Simulation summary

* MgAl3 (Cmmm, #65), -1.5% biaxial strain in the (001) plane: MEAM (force field) strain energy per atom 2.516 meV/atom, average of the two in-plane principal stresses (tension taken as positive) -1.482 GPa
* Sn3SeTe2 (C2/m, #12), -1.6% uniaxial strain along [010]: DFT-r2SCAN strain energy per atom 1.397 meV/atom, uniaxial tensile stress (negative in compression) -0.893 GPa
* ordered Sc0.5In0.5N (Cm, #8), -2.25% uniaxial strain along [010]: BLYP strain energy per atom 5.724 meV/atom, uniaxial tensile stress (negative in compression) -6.504 GPa
* GaAlO3 (R-3, #148), +1.5% biaxial strain in the (0001) plane, other dimensions held: MACE-MPA-0 (machine-learned potential) strain energy per atom 7.165 meV/atom, average of the two in-plane principal stresses (tension taken as positive) 7.928 GPa
* Sr2TiNbO6 (P4/mmm, #123), +1.6% uniaxial strain along [100], other dimensions held: MACE-MPA-0 (machine-learned potential) strain energy per atom 3.207 meV/atom, uniaxial tensile stress (negative in compression) 4.800 GPa
* GaAl2N3 (P3m1), -3% biaxial strain in the (0001) plane, other dimensions held: PET-MAD-S 1.6+D3(BJ) (machine-learned potential) strain energy per atom 32.07 meV/atom, average of the two in-plane principal stresses (tension taken as positive) -17.27 GPa
* MnNi2Cu (Cmmm, #65), +1% uniaxial strain along [100], other dimensions held: PET-OMat-S (machine-learned potential) (remark: doubtful: it relaxed to a cell whose proportions differ from the given one's by over 8%) strain energy per atom 0.961 meV/atom, uniaxial tensile stress (negative in compression) 2.591 GPa
* Sn2Ge3SiN8 (Pm, #6), -1% biaxial strain in the (001) plane: DFT-PBE strain energy per atom 2.307 meV/atom, average of the two in-plane principal stresses (tension taken as positive) -2.596 GPa
* RuNiGe2 (Pmn21), -3% biaxial strain in the (010) plane: DFT-r2SCAN strain energy per atom 19.79 meV/atom, average of the two in-plane principal stresses (tension taken as positive) -7.064 GPa
* NiZnSn2 (P-3m1, #164), -1% biaxial strain in the (11-20) plane: PET-OMat-S (machine-learned potential) strain energy per atom 1.601 meV/atom, average of the two in-plane principal stresses (tension taken as positive) -1.308 GPa
* RbLiTa2O6 (Amm2, #38), -1% biaxial strain in the (001) plane: PET-MAD-S 1.6 (machine-learned potential) strain energy per atom 2.792 meV/atom, average of the two in-plane principal stresses (tension taken as positive) -3.545 GPa
* ordered Si0.25Ge0.75O2 (Immm, #71), +3% biaxial strain in the (001) plane, other dimensions held: rigid-ion Morse (force field) strain energy per atom 35.22 meV/atom, average of the two in-plane principal stresses (tension taken as positive) 19.06 GPa
* Ca5CdO6 (Cm, #8), +1.5% uniaxial strain along [100], other dimensions held: PET-OMAD-S (machine-learned potential) strain energy per atom 1.876 meV/atom, uniaxial tensile stress (negative in compression) 2.487 GPa
* BaPbOS (R3m, #160), -2% uniaxial strain along [0001]: RPBE strain energy per atom 1.776 meV/atom, uniaxial tensile stress (negative in compression) -1.105 GPa
* Al8C4S3O (R3m, #160), +1.5% biaxial strain in the (0001) plane: DFT-PBEsol strain energy per atom 5.809 meV/atom, average of the two in-plane principal stresses (tension taken as positive) 4.231 GPa
* zinc-blende ZnS (F-43m, #216), +4.5% shear strain between [110] and [001]: Stillinger-Weber (force field) strain energy per atom 3.193 meV/atom, shear stress τ 1.233 GPa
* Cd3F2Br2Cl2 (Fmmm, #69), +0.5% uniaxial strain along [001]: CHGNet 0.3.0 (machine-learned potential) strain energy per atom 0.089 meV/atom, uniaxial tensile stress (negative in compression) 0.178 GPa
* ordered In0.5Al0.5Sb (R3m, #160), +1.5% biaxial strain in the (0001) plane: MACE-MPA-0 (machine-learned potential) strain energy per atom 4.064 meV/atom, average of the two in-plane principal stresses (tension taken as positive) 1.290 GPa
* ordered HfSe0.75S1.25, free-standing 2D crystal, -1.2% biaxial strain in its plane: DFT-PBEsol strain energy per atom 4.029 meV/atom, mean in-plane stress (σ_xx + σ_yy)/2 (negative in compression) -1.200 N/m
* cubic SrTiO3 (Pm-3m, #221), -1.5% uniaxial strain along [001]: PET-OMat-S (machine-learned potential) strain energy per atom 2.426 meV/atom, uniaxial tensile stress (negative in compression) -4.277 GPa
* ZrSnSe2Te2, sheet, -1.5% biaxial strain in its plane: MACE-MPA-0 (machine-learned potential) strain energy per atom 3.955 meV/atom, mean in-plane stress (σ_xx + σ_yy)/2 (negative in compression) -0.933 N/m
* NiO, sheet, -2% biaxial strain in its plane: PET-OMat-S (machine-learned potential) strain energy per atom 14.36 meV/atom, mean in-plane stress (σ_xx + σ_yy)/2 (negative in compression) -3.137 N/m
* Ge2CO2 (I-4m2, #119), -2.4% biaxial strain in the (001) plane, other dimensions held: DFT (LDA) strain energy per atom 15.99 meV/atom, average of the two in-plane principal stresses (tension taken as positive) -9.918 GPa
* In3P2As (I-4m2, #119), -0.8% biaxial strain in the (100) plane: PET-OMat-S (machine-learned potential) strain energy per atom 1.201 meV/atom, average of the two in-plane principal stresses (tension taken as positive) -0.888 GPa